Computed values

* Cd2 Mg2 S3 Se1 (space group P1): rev-vdW-DF2 (remark: doubtful: it includes the strain energy of another functional's geometry) mixing energy relative to MgCdS2 and MgCdSe2 in the P1 structure 3.039 meV/atom